Computed values

Within r²SCAN+rVV10 with HSE06 band edges, Ag(111)/ScBO₃(101̄4) (remark: this method failed a lab check: a barrier's change between two metals on one substrate) is found to have an electron barrier height of 2.00 eV and a hole barrier height of 4.32 eV.

V₆Si₅(010)/SrO(100) was studied in r²SCAN+rVV10 with HSE06 band edges (remark: this method failed a lab check: a barrier's change between two metals on one substrate), where its electron barrier height equals 0.934 eV and its hole barrier height equals 3.84 eV.

Within r²SCAN+rVV10 with HSE06 band edges, the Rh(001)–PbWO₄(101) (scheelite type) interface is found to have an electron barrier height of 2.21 eV.

Within r²SCAN+rVV10 with HSE06 band edges, MnBi(101̄0)/Cs₂GeF₆(110) (remark: this method failed a lab check: a barrier's change between two metals on one substrate) is found to have an electron barrier height of 2.64 eV and a hole barrier height of 6.16 eV.

Within r²SCAN with HSE06 band edges, the TaGe₂/Ge(110) interface is found to have an electron barrier height of 0.549 eV and a hole barrier height of 0.104 eV.

Within r²SCAN+rVV10 with HSE06 band edges, Fm-3m Pt(111) on P212121 GeF2(101) (remark: this method failed a lab check: a barrier's change between two metals on one substrate) is found to have an electron barrier height of 2.62 eV and a hole barrier height of 2.52 eV.

Within r²SCAN+rVV10 with HSE06 band edges, Nb₄O₅(100)/cubic C(111) (remark: this method failed a lab check: a barrier's change between two metals on one substrate) is found to have an electron barrier height of 3.97 eV and a hole barrier height of 1.34 eV.

AcH₂(110)/GaSb(110) was studied in r²SCAN+rVV10 with HSE06 band edges (remark: this method failed a lab check: a barrier's change between two metals on one substrate), where its electron barrier height equals 0.165 eV and its hole barrier height equals 0.449 eV.